Calculated properties

amorphous In-Ga mixed oxide with a molar In-to-Ga ratio of 2:1, In atom (bonded to 5 O; 3.62 Å from the defect) at an O vacancy (charge +2; the missing O was bonded to 2 In and 2 Ga; nearest metals Ga at 2.3 Å, Ga at 2.3 Å, In at 2.4 Å, In at 2.4 Å and In at 3.6 Å) | HSE06 on r2SCAN geometries (remark: such values missed their lab check, which had only other elements; a learned potential made the glass) | indium-115 quadrupolar coupling C_Q 140 MHz
amorphous multicomponent oxide with In, Ga and Zn cations in a mole ratio of 10:1:1, In atom (bonded to 5 O; 3.31 Å from the defect) at two interstitial H from a split H2 (charge 0; as one H on metal and a hydroxyl; the metals nearest to either H are In at 1.9 Å, In at 2.0 Å, In at 2.5 Å, In at 2.6 Å and In at 2.7 Å) | r²SCAN (remark: such values missed their lab check, which had only other elements; a learned potential made the glass) | indium-115 quadrupolar coupling C_Q -375 MHz | quadrupolar asymmetry parameter η<sub>Q</sub> 0.61
amorphous In-Zn oxide (In:Zn = 5:1), In atom (bonded to 6 O at 2.13 to 2.30 Å), defect-free, quenched sample 7 | r²SCAN (remark: such values missed their lab check, which had only other elements; a learned potential made the glass) | indium-115 quadrupolar coupling C_Q 154 MHz | quadrupolar asymmetry parameter η<sub>Q</sub> 0.58
amorphous In-Ga mixed oxide with a molar In-to-Ga ratio of 1:1, In atom (neighbours O at 2.18, 2.19, 2.22, 2.23 and 2.37 Å; H at 1.76 Å; nearest metal Ga at 3.11 Å; 1.76 Å from the defect) at interstitial H (charge -1; as H on metal; nearest metals In at 1.8 Å, Ga at 2.9 Å, Ga at 3.0 Å, Ga at 3.2 Å and Ga at 3.3 Å) | r²SCAN (remark: such values missed their lab check, which had only other elements; a learned potential made the glass; usually not the lowest form at this charge) | indium-115 quadrupolar coupling C_Q -331 MHz | quadrupolar asymmetry parameter η<sub>Q</sub> 0.47